DFT results

Crystal; Case; Method; Remark; Cleavage energy within the MoSi₂, with the interfacial MoSi₂ layer remaining attached [J m-2]
coincidence interface of tetragonal MoSi2(110) with TiN(001); commensurate 6:12 interface supercell, rotated 1.7°, TiN strained 2.7%/-3.8%; DFT-PBEsol; "not checked against measurements; an idealized interface; the partner is strained, as a thick film wouldn't be"; 3.61